r²SCAN+rVV10 run on a shorted capacitor of wurtzite ZnO (0001) between Hf(0001) electrodes, 8 cation planes thick, hcp Hf strained to fit the film, single domain, planes counted from the interface that the polarization points away from (remark: not checked against measurements; an interface reacted) finished: density of states at the Fermi level in cation plane 7 = 0.0082 per eV per cation, density of states at the Fermi level in cation plane 8 = 0.027 per eV per cation
r²SCAN+rVV10 run on MFM capacitor of tetragonal (P4mm) KNbO₃ (001) with its VN(001) top and bottom electrodes shorted, 16 cation planes thick, ending in NbO2 below and KO above, rock-salt VN strained to fit the film, started as one domain, polarized toward the top interface, polarity named as it started, planes counted from the interface that the polarization points away from (remark: not checked against measurements; the film split into two opposed domains, so its polarization and field are only means) finished: density of states at the Fermi level in cation plane 7 = 0.91 per eV per cation, density of states at the Fermi level in cation plane 8 = 0.013 per eV per cation, density of states at the Fermi level in cation plane 9 = 1.0 per eV per cation, density of states at the Fermi level in cation plane 10 = 0.011 per eV per cation, density of states at the Fermi level in cation plane 11 = 0.73 per eV per cation, density of states at the Fermi level in cation plane 12 = 0.0082 per eV per cation
r²SCAN+rVV10 run on short-circuited TaC(111)/wz-Ga₀.₆₇Sc₀.₃₃N(0001)/TaC(111) heterostructure with each electrode terminated by its Ta plane, 8 cation planes thick, ordered alloy with zigzag chains of the rarer cation, rock-salt TaC strained to fit the film, abrupt single-domain model, planes counted from the interface that the polarization points away from (remark: not checked against measurements) finished: density of states at the Fermi level in cation plane 7 = 0.014 per eV per cation, density of states at the Fermi level in cation plane 8 = 0.039 per eV per cation
r²SCAN+rVV10 run on tetragonal P4mm PbZr₀.₅Ti₀.₅O₃(001) ferroelectric capacitor with V(001) electrodes under short-circuit boundary conditions, 16 cation planes thick, ending in (Zr,Ti)O2 below and PbO above, ordered alloy, bcc V strained to fit the film, single domain, polarized away from the top interface, planes counted from the interface that the polarization points away from (remark: not checked against measurements; the electrode is strained by up to 5.3%; an interface reacted) finished: density of states at the Fermi level in cation plane 7 = 6e-06 per eV per cation, density of states at the Fermi level in cation plane 8 = 4.3e-06 per eV per cation, density of states at the Fermi level in cation plane 9 = 6e-06 per eV per cation, density of states at the Fermi level in cation plane 10 = 5e-05 per eV per cation, density of states at the Fermi level in cation plane 11 = 0.00020 per eV per cation, density of states at the Fermi level in cation plane 12 = 0.0039 per eV per cation